Calculated properties

Task: estimate the DFT (r2SCAN) result for orthorhombic Mn₂Pd₇Au₃ (space group Fmmm, no. 69).
Answer: principal component of the electric field gradient at the manganese site -0.69 ×10²¹ V/m², Mn-site field-gradient asymmetry parameter 0.15, abs(CQ) for Mn 5.50 MHz and highest pure quadrupole resonance frequency of manganese 1.64 MHz

Q: What does r2SCAN+rVV10 give for rhombohedral BaIn₃Bi₃ (space group R-3, no. 148)?
A: The principal component of the electric field gradient at the barium site is 0.29 ×10²¹ V/m², the Ba-site field-gradient asymmetry parameter is 0.00, the abs(CQ) for Ba is 1.68 MHz, the highest pure quadrupole resonance frequency of barium is 0.838 MHz, the principal component of the electric field gradient at the indium site is -6.09 ×10²¹ V/m² and the In-site field-gradient asymmetry parameter is 0.68.

Task: estimate the r2SCAN+rVV10 result for Au3SnBi3 (space group R-3).
Answer: principal component of the electric field gradient at the tin site 4.46 ×10²¹ V/m², Sn-site field-gradient asymmetry parameter 0.00, principal component of the electric field gradient at the bismuth site -18.1 ×10²¹ V/m², Bi-site field-gradient asymmetry parameter 0.92, abs(CQ) for Bi 185 MHz and highest pure quadrupole resonance frequency of bismuth 28.6 MHz

Task: estimate the r2SCAN+U result for rhombohedral AgMnCl₃ (space group R-3, no. 148).
Answer: principal component of the electric field gradient at the silver site 2.33 ×10²¹ V/m², Ag-site field-gradient asymmetry parameter 0.00, principal component of the electric field gradient at the manganese site 0.26 ×10²¹ V/m², Mn-site field-gradient asymmetry parameter 0.00, abs(CQ) for Mn 2.08 MHz and highest pure quadrupole resonance frequency of manganese 0.623 MHz

Task: estimate the DFT (r2SCAN) result for Y3Fe4Si4 (space group I-43m).
Answer: principal component of the electric field gradient at the yttrium site -15.3 ×10²¹ V/m², Y-site field-gradient asymmetry parameter 0.00, principal component of the electric field gradient at the iron site -2.95 ×10²¹ V/m², Fe-site field-gradient asymmetry parameter 0.00, principal component of the electric field gradient at the silicon site -4.53 ×10²¹ V/m² and Si-site field-gradient asymmetry parameter 0.00

Task: estimate the DFT (r2SCAN) result for orthorhombic Hf₂ZrN (space group Pnna, no. 52).
Answer: principal component of the electric field gradient at the hafnium site 16.3 ×10²¹ V/m², Hf-site field-gradient asymmetry parameter 0.16, abs(CQ) for Hf 1332 MHz, highest pure quadrupole resonance frequency of hafnium 285 MHz, principal component of the electric field gradient at the zirconium site -8.98 ×10²¹ V/m² and Zr-site field-gradient asymmetry parameter 0.60

Task: estimate the DFT (r2SCAN) result for Nb3CoAl3Ge2 (space group P-62m).
Answer: principal component of the electric field gradient at the niobium site -2.56 ×10²¹ V/m², Nb-site field-gradient asymmetry parameter 0.45, abs(CQ) for Nb 19.8 MHz, highest pure quadrupole resonance frequency of niobium 3.25 MHz, principal component of the electric field gradient at the cobalt site -2.93 ×10²¹ V/m² and Co-site field-gradient asymmetry parameter 0.00

Q: What does DFT (r2SCAN) give for Cs3Re2SF10 (space group I4/mmm)?
A: The principal component of the electric field gradient at the rhenium site is -23.2 ×10²¹ V/m², the Re-site field-gradient asymmetry parameter is 0.00, the abs(CQ) for Re is 1090 MHz, the highest pure quadrupole resonance frequency of rhenium is 327 MHz, the principal component of the electric field gradient at the sulfur site is -4.01 ×10²¹ V/m² and the S-site field-gradient asymmetry parameter is 0.00.

Q: What does DFT (r2SCAN) give for NbCo4Ru (space group F-43m)?
A: The principal component of the electric field gradient at the niobium site is 0.00 ×10²¹ V/m², the principal component of the electric field gradient at the cobalt site is -4.29 ×10²¹ V/m², the Co-site field-gradient asymmetry parameter is 0.00, the abs(CQ) for Co is 43.6 MHz, the highest pure quadrupole resonance frequency of cobalt is 9.35 MHz and the principal component of the electric field gradient at the ruthenium site is 0.00 ×10²¹ V/m².

Task: estimate the r2SCAN+rVV10 result for monoclinic CaCuSbTe₃ (space group P2₁/m, no. 11).
Answer: principal component of the electric field gradient at the calcium site 0.82 ×10²¹ V/m², Ca-site field-gradient asymmetry parameter 0.15, abs(CQ) for Ca 0.806 MHz, highest pure quadrupole resonance frequency of calcium 0.172 MHz, principal component of the electric field gradient at the copper site 2.52 ×10²¹ V/m² and Cu-site field-gradient asymmetry parameter 0.24

Q: What does DFT (r2SCAN) give for durangite (NaAl(AsO₄)F)?
A: The principal component of the electric field gradient at the sodium site is 1.38 ×10²¹ V/m², the Na-site field-gradient asymmetry parameter is 0.25, the abs(CQ) for Na is 3.47 MHz, the highest pure quadrupole resonance frequency of sodium is 1.75 MHz, the principal component of the electric field gradient at the aluminum site is 1.69 ×10²¹ V/m² and the Al-site field-gradient asymmetry parameter is 0.44.

Q: What does r2SCAN+rVV10 give for Cs3Sc3PaSe8 (space group R-3m)?
A: The principal component of the electric field gradient at the cesium site is -14.4 ×10²¹ V/m², the Cs-site field-gradient asymmetry parameter is 0.61, the abs(CQ) for Cs is 1.19 MHz, the highest pure quadrupole resonance frequency of cesium is 0.246 MHz, the principal component of the electric field gradient at the scandium site is -0.34 ×10²¹ V/m² and the Sc-site field-gradient asymmetry parameter is 0.46.

Q: What does r2SCAN+rVV10 give for orthorhombic RbPbIn₂Br₅ (space group Cmc2₁, no. 36)?
A: The principal component of the electric field gradient at the rubidium site is 5.95 ×10²¹ V/m², the Rb-site field-gradient asymmetry parameter is 0.82, the abs(CQ) for Rb is 19.2 MHz, the highest pure quadrupole resonance frequency of rubidium is 10.6 MHz, the principal component of the electric field gradient at the lead site is 2.53 ×10²¹ V/m² and the Pb-site field-gradient asymmetry parameter is 0.39.

Q: What does r2SCAN+rVV10 give for monoclinic Ba₂(ClO₂)₄·7H₂O (space group C2/c, no. 15)?
A: The principal component of the electric field gradient at the barium site is -4.20 ×10²¹ V/m², the Ba-site field-gradient asymmetry parameter is 0.59, the abs(CQ) for Ba is 24.0 MHz and the highest pure quadrupole resonance frequency of barium is 12.7 MHz.

Q: What does r2SCAN+rVV10 give for LaY2As3 (space group P-3m1)?
A: The principal component of the electric field gradient at the lanthanum site is -0.44 ×10²¹ V/m², the La-site field-gradient asymmetry parameter is 0.00, the abs(CQ) for La is 2.17 MHz, the highest pure quadrupole resonance frequency of lanthanum is 0.465 MHz, the principal component of the electric field gradient at the yttrium site is 0.06 ×10²¹ V/m² and the Y-site field-gradient asymmetry parameter is 0.00.

Task: estimate the DFT (r2SCAN) result for tetragonal Co₂FeSi (space group P4/mmm, no. 123).
Answer: principal component of the electric field gradient at the cobalt site 2.16 ×10²¹ V/m², Co-site field-gradient asymmetry parameter 0.79, abs(CQ) for Co 21.9 MHz, highest pure quadrupole resonance frequency of cobalt 4.39 MHz, principal component of the electric field gradient at the iron site -3.35 ×10²¹ V/m² and Fe-site field-gradient asymmetry parameter 0.00

Task: estimate the DFT (r2SCAN) result for Ti3AlN (space group Pm-3m).
Answer: principal component of the electric field gradient at the titanium site -9.06 ×10²¹ V/m², Ti-site field-gradient asymmetry parameter 0.00, abs(CQ) for Ti 54.1 MHz, highest pure quadrupole resonance frequency of titanium 11.6 MHz, principal component of the electric field gradient at the aluminum site 0.00 ×10²¹ V/m² and principal component of the electric field gradient at the nitrogen site 0.00 ×10²¹ V/m²

Task: estimate the r2SCAN+rVV10 result for CsTl2AcI6 (space group R3).
Answer: principal component of the electric field gradient at the cesium site 3.86 ×10²¹ V/m², Cs-site field-gradient asymmetry parameter 0.00, abs(CQ) for Cs 0.320 MHz, highest pure quadrupole resonance frequency of cesium 0.069 MHz, principal component of the electric field gradient at the actinium site -3.42 ×10²¹ V/m² and Ac-site field-gradient asymmetry parameter 0.00

Q: What does DFT (r2SCAN) give for orthorhombic NiRhCu₆ (space group Amm2, no. 38)?
A: The principal component of the electric field gradient at the nickel site is -2.50 ×10²¹ V/m², the Ni-site field-gradient asymmetry parameter is 0.04, the abs(CQ) for Ni is 9.80 MHz, the highest pure quadrupole resonance frequency of nickel is 4.90 MHz, the principal component of the electric field gradient at the rhodium site is 3.39 ×10²¹ V/m² and the Rh-site field-gradient asymmetry parameter is 0.83.

Task: estimate the DFT (r2SCAN) result for BaCe2ZnN4 (space group Cmcm).
Answer: principal component of the electric field gradient at the zinc site -3.78 ×10²¹ V/m², Zn-site field-gradient asymmetry parameter 1, abs(CQ) for Zn 11.1 MHz and highest pure quadrupole resonance frequency of zinc 2.95 MHz

Q: What does DFT (r2SCAN) give for orthorhombic La₁₁Cu₄Zn₉ (space group Cmmm, no. 65)?
A: The principal component of the electric field gradient at the copper site is 5.62 ×10²¹ V/m², the Cu-site field-gradient asymmetry parameter is 0.27, the abs(CQ) for Cu is 29.9 MHz and the highest pure quadrupole resonance frequency of copper is 15.1 MHz.

Task: estimate the DFT (r2SCAN) result for tetragonal DyB₂C₂ (space group P4/mbm, no. 127).
Answer: principal component of the electric field gradient at the boron site 1.46 ×10²¹ V/m², B-site field-gradient asymmetry parameter 0.24, abs(CQ) for B 1.43 MHz, highest pure quadrupole resonance frequency of boron 0.721 MHz, principal component of the electric field gradient at the carbon site 1.85 ×10²¹ V/m² and C-site field-gradient asymmetry parameter 0.18

Task: estimate the DFT (r2SCAN) result for orthorhombic ditantalum silicide (space group Pnma, no. 62).
Answer: principal component of the electric field gradient at the silicon site -2.24 ×10²¹ V/m² and Si-site field-gradient asymmetry parameter 0.81

Task: estimate the r2SCAN+rVV10 result for monoclinic FeVTe₃ (space group P2₁/m, no. 11).
Answer: principal component of the electric field gradient at the iron site -6.83 ×10²¹ V/m², Fe-site field-gradient asymmetry parameter 0.20, principal component of the electric field gradient at the vanadium site 3.48 ×10²¹ V/m², V-site field-gradient asymmetry parameter 0.59, abs(CQ) for V 4.38 MHz and highest pure quadrupole resonance frequency of vanadium 0.904 MHz

Q: What does DFT (r2SCAN) give for hexagonal Mg₂Co₃P (space group P6₃/mmc, no. 194)?
A: The principal component of the electric field gradient at the magnesium site is -1.64 ×10²¹ V/m², the Mg-site field-gradient asymmetry parameter is 0.00, the abs(CQ) for Mg is 7.90 MHz, the highest pure quadrupole resonance frequency of magnesium is 2.37 MHz, the principal component of the electric field gradient at the cobalt site is 2.15 ×10²¹ V/m² and the Co-site field-gradient asymmetry parameter is 0.55.

Q: What does DFT (r2SCAN) give for RuRh5Pt2 (space group I4/mmm)?
A: The principal component of the electric field gradient at the ruthenium site is -1.24 ×10²¹ V/m², the Ru-site field-gradient asymmetry parameter is 0.00, the abs(CQ) for Ru is 13.8 MHz and the highest pure quadrupole resonance frequency of ruthenium is 4.14 MHz.

Task: estimate the DFT (r2SCAN) result for hexagonal CaBi₄Si₃O₁₃ (space group P6₃, no. 173).
Answer: principal component of the electric field gradient at the calcium site -3.53 ×10²¹ V/m², Ca-site field-gradient asymmetry parameter 0.00, abs(CQ) for Ca 3.48 MHz, highest pure quadrupole resonance frequency of calcium 0.746 MHz, principal component of the electric field gradient at the silicon site 1.97 ×10²¹ V/m² and Si-site field-gradient asymmetry parameter 0.27

Q: What does DFT (r2SCAN) give for Ir2VGa (space group I4/mmm)?
A: The principal component of the electric field gradient at the vanadium site is 3.58 ×10²¹ V/m², the V-site field-gradient asymmetry parameter is 0.00, the abs(CQ) for V is 4.50 MHz, the highest pure quadrupole resonance frequency of vanadium is 0.964 MHz, the principal component of the electric field gradient at the gallium site is 1.13 ×10²¹ V/m² and the Ga-site field-gradient asymmetry parameter is 0.00.

Task: estimate the r2SCAN+rVV10 result for orthorhombic BaNp₂S₄ (space group Cmcm, no. 63).
Answer: principal component of the electric field gradient at the barium site 7.46 ×10²¹ V/m², Ba-site field-gradient asymmetry parameter 0.00, abs(CQ) for Ba 42.6 MHz and highest pure quadrupole resonance frequency of barium 21.3 MHz

Q: What does DFT (r2SCAN) give for monoclinic CsLiHgF₄ (space group P2₁/m, no. 11)?
A: The principal component of the electric field gradient at the cesium site is 7.23 ×10²¹ V/m², the Cs-site field-gradient asymmetry parameter is 0.87, the abs(CQ) for Cs is 0.600 MHz, the highest pure quadrupole resonance frequency of cesium is 0.118 MHz, the principal component of the electric field gradient at the lithium site is -0.069 ×10²¹ V/m² and the Li-site field-gradient asymmetry parameter is 0.15.

Q: What does DFT (r2SCAN) give for trigonal AgZnIn (space group P3m1, no. 156)?
A: The principal component of the electric field gradient at the silver site is -1.70 ×10²¹ V/m², the Ag-site field-gradient asymmetry parameter is 0.00, the principal component of the electric field gradient at the zinc site is -3.36 ×10²¹ V/m², the Zn-site field-gradient asymmetry parameter is 0.00, the abs(CQ) for Zn is 9.91 MHz and the highest pure quadrupole resonance frequency of zinc is 2.97 MHz.

Q: What does r2SCAN+U give for triclinic Rb₂CoPu₃O₁₂ (space group P-1, no. 2)?
A: The principal component of the electric field gradient at the rubidium site is -4.20 ×10²¹ V/m², the Rb-site field-gradient asymmetry parameter is 0.18, the abs(CQ) for Rb is 13.6 MHz, the highest pure quadrupole resonance frequency of rubidium is 6.81 MHz, the principal component of the electric field gradient at the cobalt site is 4.46 ×10²¹ V/m² and the Co-site field-gradient asymmetry parameter is 0.58.